Calculated properties

## adlayer of cod on Al/Cu-terminated θ-CuAl2(101), 1.88 nm² cell, cod: 1,5-cyclooctadiene
rev-vdW-DF2 results
remark: not checked against measurements; the surface itself rearranges; a forced packing, past saturation
average E_ads at 3.7 adsorbates/nm², negative for exothermic adsorption: -0.33 eV

## MoO2 adsorbed on Mo(111), surface cell area 1.2 nm²
RPBE//rev-vdW-DF2 results
remark: not checked against measurements
average E_ads at 8.3 adsorbates/nm², negative for exothermic adsorption: -4.79 eV
average E_ads at 10.0 adsorbates/nm², negative for exothermic adsorption: -4.53 eV
average E_ads at 10.8 adsorbates/nm², negative for exothermic adsorption: -4.37 eV
average E_ads at 11.6 adsorbates/nm², negative for exothermic adsorption: -4.13 eV